Computed values

According to DFT (r2SCAN), W2MoVO8 in Cmmm has a largest spin moment on one atom of 1.584 μB.

According to hybrid DFT (HSE06), tetragonal In$_{4}$TiVF$_{2}$Cl$_{8}$ in I4/mmm has a largest spin moment on one atom of 1.961 μB.